First-principles data

| Formula | Symmetry | Case | Method | Remark | Electron effective mass [m_e] | expt. |
|---|---|---|---|---|---|---|
| SiSe2 | P-3m1 | - | r2SCAN+rVV10 | - | 0.32 | - |
| orthorhombic Li$_{2}$O | No. 62 | -0.75% [001] uniaxial strain | r²SCAN | doubtful: the differences between the cells may be largely numerical noise or rounding | 0.83 | - |
| rhombohedral AgCN | No. 160 | (11$\bar{2}$0) in-plane biaxial strain of +1% | GLLB-SC | doubtful | 0.82 | - |
| α-CF$_{4}$ | - | - | HSE06+D3 | - | 0.67 | - |
| monoclinic CaTiCl$_{5}$ | No. 15 | - | HISS | doubtful | 2.53 | - |
| monoclinic LuBiH$_{2}$O$_{2}$S$_{2}$ | No. 6 | constrained to the YLuH$_{2}$O$_{2}$S$_{2}$ lattice | HSE06 | - | 0.42 | - |
| trigonal Mg$_{3}$SSe$_{2}$ | No. 156 | - | HSE12 | - | 0.23 | - |
| monoclinic W$_{3}$CrO$_{12}$ | No. 8 | - | LDA | - | 0.46 | - |
| HfGe7N8O4 | Imm2 | - | r²SCAN | - | 0.44 | - |
| orthorhombic C$_{3}$H$_{3}$BrO$_{2}$ | No. 36 | at 1 GPa | PBEsol+D4 | - | 2.88 | - |
| rhombohedral ZnAl$_{2}$Se$_{4}$ | No. 166 | - | rev-vdW-DF2 | - | 0.15 | - |
| orthorhombic ZnSnO$_{2}$ | No. 59 | - | PBEsol | - | 0.13 | - |
| rosiaite-type PbSb$_{2}$O$_{6}$ | - | (0001) in-plane biaxial strain of -1.5% | LDA | - | 0.38 | - |
| C3H5AuIN | P21/m | - | rVV10 | doubtful | 4.30 | - |
| InZnI3 | C2/m | - | r2SCAN+rVV10 | doubtful | 0.49 | - |
| rhombohedral SrLaPSe | No. 160 | - | HSE06 | - | 0.36 | - |
| phenanthrene (C$_{14}$H$_{10}$) | - | - | rVV10 | doubtful | 2.91 | - |
| trigonal CsHgTlCl$_{6}$ | No. 149 | +2% [11$\bar{2}$0] uniaxial strain | r²SCAN | - | 1.02 | - |
| cubic CTe$_{2}$ | No. 205 | - | SCAN+rVV10 | - | 1.97 | - |
| monoclinic Ca$_{2}$BiNbO$_{6}$ | No. 12 | -3% [010] uniaxial strain | GLLB-SC | doubtful | 0.69 | - |
| orthorhombic In$_{3}$AlP$_{2}$Sb$_{2}$ | No. 38 | - | r²SCAN | - | 0.06 | - |
| monoclinic C$_{5}$Br$_{8}$F$_{4}$N$_{2}$O | No. 15 | - | TM | doubtful | 1.71 | - |
| tetragonal Mg$_{2}$SnTe$_{4}$ | No. 121 | - | revTPSS | - | 0.51 | - |
| cubic Ne | No. 225 | at 4 GPa | mTASK | - | 0.73 | Ne (solid, Fm-3m) at ambient pressure: electron mass 0.5 m_e (from Wannier series of methyl iodide impurity, impurity absorption spectra) |